Simulation summary

According to r²SCAN, MgHfZrIn [P2/m, No. 10] (remark: doubtful: the k-mesh, or the interpolation on it, may be too coarse) has an average nearest-neighbor distance of 3.097 Å.
At the HSE06 level, Y₂ScGaN₄ [Pmmm, No. 47] (lattice parameters set to Y₂ScInN₄ values) shows an average nearest-neighbor distance of 2.357 Å and an average distance from the Ga site to its 6 nearest neighbors of 2.367 Å.
At the r²SCAN level, BN [F4̄3m, No. 216] (+1% biaxial (111) strain at constant perpendicular cell length) shows an average nearest-neighbor distance of 1.565 Å, a shortest N–X distance (X in the first shell) of 1.565 Å and a maximum first-shell bond length around nitrogen of 1.578 Å.
At the r²SCAN level, TiIrCu [Cmcm, No. 63] (lattice parameters set to ZrIrCu values) shows an average nearest-neighbor distance of 2.607 Å and an average distance from the Ti site to its 15 nearest neighbors of 3.040 Å.
At the r2SCAN+D3(BJ) level, Mg₂Ta₂IBr₇ [Cm, No. 8] (lattice parameters set to Mg₂V₂IBr₇ values) shows an average nearest-neighbor distance of 2.627 Å and an average distance from the Ta site to its 6 nearest neighbors of 2.714 Å.
At the r²SCAN level, CdCrF₆ [R3̄, No. 148] (lattice parameters set to ZnCrF₆ values) shows an average nearest-neighbor distance of 1.864 Å and an average distance from the Cd site to its 6 nearest neighbors of 2.207 Å.
At the r²SCAN level, CaGe₂Zn₂ [I4/mmm, No. 139] (lattice parameters set to CaCu₂Zn₂ values) shows an average nearest-neighbor distance of 2.570 Å and an average distance from the Ge site to its 5 nearest neighbors of 2.452 Å.
At the r²SCAN level, NbNi₂Mg [P4/mmm, No. 123] (lattice parameters set to NbNi₂In values) shows an average nearest-neighbor distance of 2.633 Å and an average distance from the Mg site to its 14 nearest neighbors of 2.954 Å.